DFT results

| Formula | Case | Method | Remark | Result |
|---|---|---|---|---|
| reaction SiH* → H* + Si* on Si-terminated hexagonal MoSi2(10-11) | - | rev-vdW-DF2 | not checked against measurements | reaction energy with each species adsorbed separately -0.17 eV |
| the reaction Cu(iPr-amd)* + H* → Cu* + HiPr-amd* on Al-terminated θ-CuAl2(001) | HiPr-amd: N,N'-diisopropylacetamidine, iPr-amd: N,N'-diisopropylacetamidinate | rev-vdW-DF2 | this method puts whole depositions too far uphill; the surface itself rearranges | reaction energy with each species adsorbed separately 0.07 eV |
| clean copper (111) surface | reaction SiH2(NEt2)2 → SiH(NEt2)2* + H* (SiH2(NEt2)2 = bis(diethylamino)silane), in-plane cell area 1.48 nm² | optB88-vdW//r²SCAN+rVV10 | not checked against measurements | reaction energy to the adsorbed products relative to the separated reactants (annealed surface) -1.47 eV |
| CH$_3$CC* dissociation to CH$_2$CC* + H* on the NiSi(111) surface exposing both Ni and Si | - | RPBE//rev-vdW-DF2 | not checked against measurements | reaction energy with each species adsorbed separately -0.10 eV |
| NO* dissociation to N* and O* on the Al-terminated Al$_3$Ti(110) surface | - | RPBE//rev-vdW-DF2 | not checked against measurements | reaction energy with each species adsorbed separately -3.47 eV |
| fluorinated m-HfO$_2$(-111), F areal density 18.3 × 10¹⁴ cm⁻² | ligand transfer F* + TiCl4 → Cl* + TiFCl3, which hands Cl to a top Hf atom (originally bonded to 5 F and 3 O; already with 1 Cl in place of as many F), 1.31 nm² slab cell | ωB97M-V//r²SCAN+rVV10 | not checked against measurements; the ligand ends on another atom; the starting surface has a lower form; the surface is metastable, as it has a lower form | reaction energy ΔE = E(separated products) − E(separated reactants) 0.07 eV; product desorption energy 0.43 eV |
| amorphous Si3N4 with 4.3 NH2 and 4.3 NH per nm² | reaction N-H* + Ru(tmm)(CO)3 → N-Ru(CO)3(tmm·H)* (Ru(tmm)(CO)3 = tricarbonyl(trimethylenemethane)ruthenium) at a full inhibitor layer of dichlorodimethylsilane (bound by SiMe2Cl2 + H* → SiC2H6Cl* + HCl; 2.6 per nm²), less one molecule per cell,, 1.16 nm² cell | HSE06-D3(BJ)//r²SCAN+rVV10 | not checked against measurements; its edge-sharing tetrahedra may be unusually reactive; one patch of a glass that a learned potential made; the slab has a lower form | final-state energy with products adsorbed, relative to reactants at infinite separation 0.03 eV |
| CH$_3$CH* → CH$_3$C* + H* on Rh(211) | - | r²SCAN+rVV10//rev-vdW-DF2 | not checked against measurements; the slab's lower magnetic state isn't used | reaction energy with each species adsorbed separately -0.68 eV |
| SiO$_2$ (amorphous, low density) | reaction Si-O + H2O → Si-OH + H-O of one molecule with one Si-O bond, for one 1.63 Å Si–O bond chosen for its low-energy transition state, attacked Si coordinated by 4 O, leaving O by 2 Si, Si–O–Si angle 125° | r²SCAN+rVV10 | this method missed its lab check on reaction energies; the glass is a bond-switching model | ΔE$_{rxn}$ (vs. free molecule + empty glass, negative = favourable) -0.32 eV |
| WOF$_4$* + AlH$_3$* → AlH$_3$F* + WOF$_3$* on W(110) | - | optB88-vdW//rev-vdW-DF2 | this method puts whole depositions too far uphill | reaction energy with each species adsorbed separately -1.71 eV |
| reaction Ti(N(CH3)2)2(C2H4)Cl* → Ti(N(CH3)2)2Cl* + C2H4* on Al-terminated γ-TiAl(110) | - | r²SCAN+rVV10//rev-vdW-DF2 | this method puts whole depositions too far uphill; the slab's lower magnetic state isn't used | reaction energy with each species adsorbed separately 0.04 eV |
| CH$_3$N* dissociation to CH$_3$* and N* on C54-phase TiSi$_2$(131) with mixed Si/Ti termination (indexed with a < b < c) | - | optB88-vdW//rev-vdW-DF2 | not checked against measurements | reaction energy with each species adsorbed separately -0.28 eV |
| the reaction Zn(C2H5)* + RuOF4* → Zn(C2H5)F* + RuOF3* on Ru(0001) | - | optB88-vdW//rev-vdW-DF2 | this method puts whole depositions too far uphill | reaction energy with each species adsorbed separately -0.39 eV |
| BHOH* → BOH* + H* on Mo(321) | - | r²SCAN+rVV10//rev-vdW-DF2 | not checked against measurements | reaction energy with each species adsorbed separately -0.36 eV |
| reaction Pt(CH3)3(Cp)* + H* → Pt(CH3)3* + CpH* on Si-terminated PtSi(011) (axes b < a < c) | - | rev-vdW-DF2 | this method puts whole depositions too far uphill | reaction energy with each species adsorbed separately -2.29 eV |
| BHF* → BF* + H* on Pt(111) | - | r²SCAN+rVV10//rev-vdW-DF2 | not checked against measurements | reaction energy with each species adsorbed separately -1.62 eV |
| amorphous TiO2 with 4.1 OH per nm² | reaction O-H* + MoCl5 → O-MoCl4* + HCl at a full inhibitor layer of aniline (bound by aniline + OH* → C6H6N* + H2O; 2.7 per nm²), 1.46 nm² cell | HSE06-D3(BJ)//r²SCAN+rVV10 | not checked against measurements; one patch of a glass that a learned potential made | net reaction energy with reactants and products at infinite separation -0.51 eV |
| clean Si(001)-2x1, Ge top layer | reaction Sn (second layer) + Ge (top layer) → Sn (top layer) + Ge (second layer) (direct exchange between the top two layers; the two bonded atoms swap places directly, with no adatom or vacancy to help), in-plane supercell area 2.36 nm² | HSE06-D3(BJ)//r²SCAN+rVV10 | not checked against measurements; a bare dimer is flat rather than buckled in some state | ΔE$_{rxn}$ -0.23 eV; E$_{rxn}$ to the product, at the best site located -0.36 eV |
| SiC_ad → C$_{ad}$ + Si_ad on the (211) surface of Ir | - | rev-vdW-DF2 | not checked against measurements | reaction energy with each species adsorbed separately -0.86 eV |
| elementary step MoO$_2$Cl* + * → MoO$_2$* + Cl* on Mo$_3$Si(110) with Si termination | - | RPBE//rev-vdW-DF2 | this method puts whole depositions too far uphill | reaction energy with each species adsorbed separately -0.13 eV |
| the reaction Ni(dmap)2* → Ni(CH3N(CH3)CH2C(CH3)O)(dmap)* + H* on Al/Ni-terminated NiAl(110) | dmap: 1-dimethylamino-2-propoxide | r²SCAN+rVV10//rev-vdW-DF2 | this method puts whole depositions too far uphill | reaction energy with each species adsorbed separately -0.41 eV |
| cyclo[C(CH$_2$CH$_3$)(SiH)CHCHCHCH]* → cyclo[C(CH$_2$CH$_3$)(Si)CHCHCHCH]* + H* on CsCl-type RuSi(110) with mixed Ru/Si termination | - | optB88-vdW//rev-vdW-DF2 | not checked against measurements | reaction energy with each species adsorbed separately 0.34 eV |
| hydrogenation of the surface acac ligand to Hacac* by HCOOH*, leaving HCOO*, on Co(0001) | Hacac: acetylacetone (enol), acac: acetylacetonate | r²SCAN+rVV10//rev-vdW-DF2 | not checked against measurements | reaction energy with each species adsorbed separately 0.03 eV |
| pristine TiN(100) | reaction Ru(EtCp)2 → C14H17Ru* + H* (by C-H scission, on the surface's metal atoms; Ru(EtCp)2 = bis(ethylcyclopentadienyl)ruthenium) at a full inhibitor layer of N,N-dimethylaniline (bound by PhNMe2 → C8H10N* + ½ H2; 2.2 per nm²), less one molecule per cell,, in-plane cell area 1.78 nm² | r²SCAN+rVV10 | not checked against measurements; its electronic state is in doubt | final-state energy with products adsorbed, relative to reactants at infinite separation 0.45 eV |
| otherwise unpassivated Si(001)-(2×1) | reaction GeH2* → Ge* + H2(g) (elimination from an adsorbed fragment; the group's H leaves with one of its own H atoms) bridging the two atoms of one dimer (Si and Si), in-plane supercell area 2.36 nm² | r²SCAN+rVV10 | not checked against measurements | reaction energy ΔE$_r$ to the isolated products 1.00 eV |
| Co(CO)* → Co* + CO* on the Co/Si-terminated CoSi$_2$(110) surface | - | rev-vdW-DF2 | this method puts whole depositions too far uphill | reaction energy with each species adsorbed separately -0.18 eV |
| Al(CH₃)₃Cl* + RhCl₂* → Al(CH₃)₂Cl* + Rh(CH₃)Cl₂* step on the (110) surface of RhAl with mixed Al/Rh termination | - | RPBE//rev-vdW-DF2 | this method puts whole depositions too far uphill; a pose with a barely broken bond is lower | reaction energy with each species adsorbed separately -0.58 eV |
| the reaction CH2NCH2* → CH2NCH* + H* on Si-terminated tetragonal WSi2(112) | - | rev-vdW-DF2 | not checked against measurements | reaction energy with each species adsorbed separately 0.28 eV |
| amorphous SiOCN with 11 at.% H (Si$_{40}$O$_{40}$N$_{18}$C$_{10}$H$_{14}$ model) | reaction Si-N + H2O → Si-OH + H-N of one molecule with one Si-N bond, attack at Si bearing 2 O and 2 N, one 1.76 Å bond chosen as representative, leaving N attached to 3 Si with its other bonds 119° and 124° from it | PBE0-D3(BJ) on r²SCAN+rVV10 geometries | the same calculation in r2SCAN+rVV10 missed its lab check on reaction energies; the glass is a bond-switching model; includes a lasting rearrangement of the glass | ΔE$_{rxn}$ (vs. free molecule + empty glass, negative = favourable) 0.38 eV |
| the reaction SiClF3* → SiF3* + Cl* on Si-terminated TaSi2(10-12) | - | rev-vdW-DF2 | not checked against measurements | reaction energy with each species adsorbed separately -0.88 eV |
| reaction Si(CH3)(N(C(CH3)(NCH3))(CH3))* → Me-amd* + SiCH3* on Ni(111) | Me-amd: N,N'-dimethylacetamidinate | r²SCAN+rVV10//rev-vdW-DF2 | not checked against measurements | reaction energy with each species adsorbed separately -0.17 eV |
| a-Al$_2$O$_3$ slab with 7.2 surface OH per nm² | reaction O-H* + MoF6 → O-MoF5* + HF at a full inhibitor layer of bis(dimethylamino)dimethylsilane (bound by SiMe2(NMe2)2 + H* → SiC4H12N* + C2H7N; 1.8 per nm²), in-plane cell area 1.11 nm² | optB88-vdW//r²SCAN+rVV10 | not checked against measurements; one patch of a glass that a learned potential made; the slab has a lower form | final-state energy with products adsorbed, relative to reactants at infinite separation -1.90 eV; net reaction energy with reactants and products at infinite separation -1.16 eV |